Calculated properties

We ran r2SCAN+rVV10 on Ba$_6$AuAs$_2$N in No. 14 and found that its V$_{zz}$ at the Au nucleus is -35.9 ×10²¹ V/m², its Au-site field-gradient asymmetry parameter is 0.25, its Au quadrupolar coupling constant C$_Q$ (absolute value) is 474 MHz and its highest Au NQR frequency is 240 MHz.
We ran r2SCAN on Pt$_6$AgZn$_{10}$ in No. 162 and found that its V$_{zz}$ at the Pt nucleus is -13.6 ×10²¹ V/m² and its Pt-site field-gradient asymmetry parameter is 0.01.